First-principles data

Compound & Space group & Case & Method & Remark & Result \\
\hline
TiB2 & P6/mmm & dissolved Y, rich limits set by the pure elements or spontaneous vacancies, ignoring other compounds & RPBE on r2SCAN geometries & the same calculation in r2SCAN missed its lab check; may not be converged with the cell's size; this route is in doubt & activation energy for Ti-vacancy-mediated diffusion at equilibrium under Ti-rich conditions, referenced to the most stable site 10.59 eV; activation energy for Ti-vacancy-mediated diffusion at equilibrium under B-rich conditions, referenced to the most stable site 7.48 eV \\
TiC & Fm-3m & dissolved Cd, rich limits set by the pure elements or spontaneous vacancies, ignoring other compounds & PBEsol on r2SCAN geometries & the same calculation in r2SCAN missed its lab check; this route is in doubt & activation energy for Ti-vacancy-mediated diffusion at equilibrium under Ti-rich conditions, referenced to the most stable site 8.75 eV; activation energy for Ti-vacancy-mediated diffusion at equilibrium under C-rich conditions, referenced to the most stable site 6.74 eV \\